Task: estimate the HSE06 ΔSCF on r²SCAN+rVV10 geometries result for a C atom (bonded to 3 H and C; 2.5 Å above the adsorbate-free surface's top heavy atom) of intact adsorbed acetylacetone (enol) on hydroxylated m-HfO2(001) at a bridging OH coverage of 7.6 nm⁻² (coverage 0.95 per nm²) (remark: its lab check passed, but had no case like this; at best metastable, as a reacted form is lower).
Answer: BE(C 1s) relative to E_vac of the surface prior to adsorption (single-line experimental calibration) 290.20 eV

Task: estimate the r2SCAN result for an O atom (bonded to 4 Zn at 1.94 to 2.03 Å) in Ga-Zn-O in the amorphous phase (Ga:Zn at. ratio 1:5) (defect-free, quenched sample 3) (remark: such values missed their lab check; a learned potential made the glass).
Answer: ¹⁷O quadrupolar coupling constant C_Q 1.98 MHz and asymmetry ηQ of the quadrupole coupling tensor 0.78

Q: What does r²SCAN+rVV10//rev-vdW-DF2 give for solid Fe(C14H8F6) (C14H8F6 has SMILES FC1(F)C(F)(F)C(F)([c-]2cccc2)C1(F)[c-]1cccc1) (molecular crystal, space group P21/c, 4 formula units per primitive cell) (remark: the same calculation in rev-vdW-DF2 missed its lab check on differences between like compounds)?
A: The magnitude of the static lattice energy (vibrations neglected) is 117.9 kJ mol⁻¹ and the sublimation enthalpy ΔH_sub at 298 K is 112.9 kJ mol⁻¹.

Q: What does HSE06 on r²SCAN geometries give for an O atom (bonded to 3 In and 1 Zn at 2.11 to 2.23 Å) in amorphous In-Zn oxide (In:Zn = 5:1) (defect-free, quenched sample 6) (remark: such values missed their lab check; a learned potential made the glass)?
A: The ¹⁷O quadrupolar coupling constant C_Q is 3.18 MHz.

Task: estimate the PBEsol result for an isolated B adatom on Rh(110).
Answer: nearest-neighbor Rh distance at the lowest-energy site 1.98 angstrom, zad − z_top(clean) at the lowest-energy site 0.37 angstrom, Bader charge at the lowest-energy site 0.30 e and abs(μ_spin) on the adatom (Hirshfeld, lowest site) 0.00 μ_B

Task: estimate the rev-vdW-DF2 result for the band of the O-H stretch of hydrogen-bonded OH bonded to two Al (one mode per cell) at the reacting site after the step O-SiMe3* + Al2Me6 → O-Al2Me5* + SiMe4 (earlier: SiMe3(NMe2) binds at O-H and loses NMe2 as HNMe2) on OH-terminated α-Al2O3(0001) with 15.3 bridging OH nm⁻² (1.4 nm² cell) (remark: the product may have lower forms).
Answer: mean length of the bonds involved in the stretch 0.979 angstrom

Task: estimate the HSE06 result for a Be dopant on an Al site adjacent to a Ge dopant on an Al site in wurtzite aluminium nitride (charge -1, spin 1/2, about Cs symmetry, nucleus: N with 3 Al at 1.86 to 1.89 Å and 1 Ge at 2.00 Å, 2.0 Å from the atom with the most spin, mean of 2 alike) (remark: this charge is never the stable one).
Answer: isotropic hyperfine parameter A_iso of ¹⁴N 79.4 MHz, axial part b of the ¹⁴N hyperfine interaction (A∥ = a_iso + 2b) 6.06 MHz, e²Qq/h (¹⁴N) 1.40 MHz, asymmetry of the EFG tensor 0.16, net unpaired spin inside the atomic Voronoi polyhedron 0.143 electrons and net s-electron spin within the atom's projector augmented-wave sphere 0.025 electrons

Q: What does LAK ΔSCF on r²SCAN geometries give for the nearest metal to an H on metal at an O vacancy holding one H (charge -1; with two electrons trapped on metals) in amorphous oxide with a metal composition of In:Ga:Zn = 2:1:2 (remark: not checked against measurements; a learned potential made the glass; some sites may ionize in a larger cell; most sites are probably less stable than at charge +1)?
A: The 1-sigma scatter of the Zn 2p core-electron binding energy shift (ΔCEBE) across 7 sites where the atom concerned is zinc is 0.20 eV.

Task: estimate the B3LYP-D4/C-PCM with 12 explicit outer waters result for [Sn(C2O4)(OH)3(H2O)]- in aqueous media (octahedral, singlet, ligand bound by 2 carboxyl O; ligand, in any protonation state: oxalate).
Answer: average Sn–O(carboxyl) bond length 2.141 angstrom, ⟨r(Sn–OOH)⟩ 2.032 angstrom, d_avg(Sn–OH₂) 2.198 angstrom, number of H-bonds donated to outer-shell waters 4 and no. of H-bonds accepted from outer H₂O 7

Q: What does PBEsol ΔSCF on r²SCAN+rVV10 geometries give for an O atom (in a molecule with no bond to the surface; bonded to C; accepting an H bond from O) of intact adsorbed benzaldehyde on α-cristobalite SiO2(101) surface with 2.4 OSi(CH3)3 and 2.4 OH groups per nm² (coverage 0.61 per nm²) (remark: its lab check passed, but had no case like this; one of several forms of this termination; at best metastable, as a reacted form is lower)?
A: The BE(O 1s) relative to E_vac of the surface prior to adsorption (single-line experimental calibration) is 537.16 eV and the O 1s core-level shift with respect to the substrate line is -0.06 eV.

Task: estimate the r2SCAN result for cleavage on the (11-20) plane of Ti2AlC (P63/mmc) (MAX-phase structure, cut between atomic planes 1.53 Å apart, with Ti, Al and C outermost on both sides) (remark: r2SCAN probably overstates the clean faces' magnetism).
Answer: energy per unit area to pull the two half-crystals rigidly apart by 1.4 Å 3.869 J m-2, energy per unit area to pull the two half-crystals rigidly apart by 1.9 Å 4.625 J m-2, energy per unit area to pull the two half-crystals rigidly apart by 2.6 Å 5.119 J m-2, energy per unit area to pull the two half-crystals rigidly apart by 3.6 Å 5.368 J m-2 and energy per unit area to pull the two halves far apart without relaxation 5.467 J m-2

Task: estimate the CCSD(T) with measured sublimation enthalpies result for the reaction 1/3 [CuCl]3(g) + 1/4 Si2H6(g) → Cu(s) + 1/2 SiCl2(g) + 3/4 H2(g).
Answer: ΔH(298 K) of reaction 0.05 eV